DFT results

NiCuAl2 (P4/mmm) / PBEsol / lowest optical phonon frequency at Γ (imaginary shown as negative) 153.4 cm⁻¹